amorphous Ta2O5 with 4.7 OH per nm², carrying the product of O-H* + Mo(C6H6)2 → O-Mo(C6H6)(C6H6·H)*, reaction Mo(C6H6)(C6H6·H)* + H2 → Mo(C6H6·H)(H2)* + C6H6 (with the co-reactant's H-H bond parted), 1.27 nm² cell, gas at 10 Pa / transition-state theory on rev-vdW-DF2//r²SCAN+rVV10 (remark: not checked against measurements; a lower path may exist; from a constrained structure, not a true saddle; one patch of a glass that a learned potential made; the slab has a lower form; with estimated vibrations) / log10 of the net rate per site in s⁻¹ at 150 °C, ignoring competing reactions: -8.9 / log10 of the net rate per site in s⁻¹ at 250 °C, ignoring competing reactions: -6.4 / log10 of the net rate per site in s⁻¹ at 350 °C, ignoring competing reactions: -4.8 / log10 of the net rate per site in s⁻¹ at 450 °C, ignoring competing reactions: -3.5
amorphous SiO$_2$ with 4.1 OH per 100 Å² of surface, reaction [C6H5O]* + MoO2Cl2 → Cl* + [C6H5O]MoO2Cl at a full inhibitor layer of phenol (bound by phenol + OH* → C6H5O* + H2O; 4.1 per nm²), less one molecule per cell,, 1.45 nm² surface unit cell, gas-phase pressure of 10 Pa / transition-state theory on rev-vdW-DF2//r²SCAN+rVV10 (remark: not checked against measurements; one patch of a glass that a learned potential made; the slab has a lower form; with estimated vibrations) / log10 of the first-order rate constant for reaction of the adsorbed species, in s⁻¹, at 400 °C: -1.6
bare Rh(111), reaction Ru(EtCp)2 → C14H17Ru* + H* (by C-H scission; Ru(EtCp)2 = bis(ethylcyclopentadienyl)ruthenium) at a full inhibitor layer of aniline (bound by aniline → C6H6N* + ½ H2; 3.0 per nm²), less one molecule per cell,, 0.99 nm² cell, gas at 10 Pa / transition-state theory on rev-vdW-DF2//r²SCAN+rVV10 (remark: not checked against measurements; its electronic state is in doubt; r2SCAN+rVV10's magnetism here may be an artefact; with estimated vibrations) / Arrhenius activation energy for reaction from the adsorbed state (250 °C): 0.30 eV / log10 of the first-order rate constant for reaction of the adsorbed species, in s⁻¹, at 250 °C: 10.1 / log10 of the back-reaction rate constant in s⁻¹ at 250 °C: 7.8 / log10 of the fraction of impinging molecules that react at 250 °C: -0.4
hydroxylated m-HfO$_2$($\bar{1}$11) (2.3 terminal OH/nm², 2.3 bridging OH/nm²), reaction O-H* + Ru(tmm)(CO)3 → O-Ru(CO)3(tmm·H)* (Ru(tmm)(CO)3 = tricarbonyl(trimethylenemethane)ruthenium), 1.31 nm² surface unit cell, gas-phase pressure of 10 Pa / transition-state theory on HSE06-D3(BJ)//r²SCAN+rVV10 (remark: r2SCAN+rVV10 missed its lab check on sticking probabilities; a lower path may exist; the adsorbed and transition states count from slightly different forms of the surface; the reference surface relaxed to a lower form; the surface rearranged as it relaxed; with estimated vibrations) / log10 of the first-order rate constant for reaction of the adsorbed species, in s⁻¹, at 250 °C: -1.1
clean TiN(100), Mo(CO)6 adsorbed on a full inhibitor layer of CF3COOH (bound by CF3COOH → C2O2F3* + ½ H2; 5.6 per nm²), less one molecule per cell,, 1.78 nm² surface unit cell, gas-phase pressure of 10 Pa / transition-state theory on r²SCAN+rVV10 (remark: not checked against measurements; with estimated vibrations) / log10 θ$_{eq}$ of the intact molecule at 250 °C, neglecting reactions: -6.1
bare amorphous Al2O3, tetrakis(tert-butoxo)hafnium adsorbed, 1.11 nm² cell / transition-state theory on optB88-vdW//r²SCAN+rVV10 (remark: not checked against measurements; crowded by its periodic images; one patch of a glass that a learned potential made) / Arrhenius activation energy for molecular desorption (250 °C): 3.87 eV / log10(k$_{des}$/s⁻¹) for molecular desorption at 150 °C: -22.9 / log10(k$_{des}$/s⁻¹) for molecular desorption at 250 °C: -14.0 / log10(k$_{des}$/s⁻¹) for molecular desorption at 350 °C: -8.1 / log10(k$_{des}$/s⁻¹) for molecular desorption at 450 °C: -3.8
bare Ru(0001), trihydrido(trimethylamine)aluminium adsorbed on a full inhibitor layer of (dimethylamino)trimethylsilane (bound by SiMe3(NMe2) → SiC5H14N* + ½ H2; 1.9 per nm²), less one molecule per cell,, 1.57 nm² cell / r²SCAN+rVV10 (remark: not checked against measurements) / molecular E$_{ads}$, negative for exothermic adsorption: -3.97 eV
wurtzite CoO(0001) with 5.7 bridging OH per nm² (a model of cobalt's native oxide), reaction O-[C6H11]* + MoCl5 → O-MoCl4* + [C6H11]Cl* at a full inhibitor layer of 3-hexyne (bound by hexyne + H* → C6H11*; 2.8 per nm²), 1.40 nm² cell, gas at 10 Pa / transition-state theory on r²SCAN+rVV10 (remark: not checked against measurements; a higher saddle may lie on the way; an unconfirmed saddle; other bonds change too; the adsorbed precursor is ionized, so this holds only at about one per cell; with estimated vibrations) / base-10 logarithm of the Arrhenius A factor for reaction from the adsorbed precursor state in s⁻¹ at 400 °C: 12.1 / log10 of the first-order rate constant for reaction of the adsorbed species, in s⁻¹, at 400 °C: -8.4